DFT results

Ta replacing Li in ilmenite-type LN (R-3) (1-in-8 replacement) was studied in evGW0@r2SCAN, where its calculated widest gap near the Fermi level equals 2.980 eV and its calculated gap between filled and empty levels equals 1.837 eV. Experimentally, undoped LiNbO3 (trigonal, R3c) has a band gap of 4.0 eV.

A neutral vacant Ni site (next to 4 Mn and 8 Ni) in CrMnNi6 (P4/mmm) (simulation box of 32 atoms) was studied in DFT-PBEsol, where its density of states within about 0.4 eV of the Fermi level equals 1.159 states/eV per atom, its spin polarisation near the Fermi level equals 41.03 %, its net spin moment of the cell equals 22.91 μB and its largest spin moment on one atom equals 3.340 μB.

the (11-20) Zr3N2 surface (R3m) (film thickness 4.8 Å) was studied in DFT-PBEsol, where its work function equals 3.28 eV.

Pd2Ni2GeSi (P4mm) was studied in DFT (r2SCAN), where its density of states within about 0.4 eV of the Fermi level equals 0.193 states/eV per atom.

Ge replacing Al (site 2 of 3) in TiCu6Al6 (C2/m) (1-in-12 replacement) was studied in DFT (r2SCAN), where its lattice constant a equals 9.753 Å, its lattice constant b equals 8.411 Å, its lattice constant c equals 5.009 Å, its mean distance from the doped site to its 14 nearest neighbours equals 2.814 Å and its change in volume per atom equals 0.221 %.

Within DFT (r2SCAN), Au substituting for Mg in Ba2MgAg7 (P-4m2) (1 in 4) is found to have a substitution energy of -0.40 eV.

the (101) Ca2MgCu4 surface (I4/mcm) (film thickness 12.0 Å) was studied in DFT (r2SCAN), where its surface energy equals 0.92 J/m².

Within DFT-PBEsol, the (001) indium niobate surface (C2/m) (film thickness 13.3 Å) is found to have an ionization energy of 8.24 eV.

A neutral W vacancy (site 2 of 6) in ZrTaW14 (Cmmm) (32-atom cell) was studied in DFT (r2SCAN), where its mean outward shift of the defect site's first shell of neighbours equals -0.035 Å and its largest shift of a host atom equals 0.047 Å.

Within rev-vdW-DF2, CaRuAsF (P4/nmm) is found to have a calculated band gap of 0.00 eV.

A neutral Al vacancy (site 5 of 6) in Ga2Al6N7P (P3m1) (48-atom cell, from the pure elements) was studied in DFT (r2SCAN), where its formation energy equals 1.52 eV.

Within r2SCAN+D3(BJ), a neutral vacant Te site (next to 2 Hf and 1 Ta) in Hf2TaSe3Te3 (Cm) (simulation box of 27 atoms) is found to have a density of states within about 0.4 eV of the Fermi level of 0.445 states/eV per atom.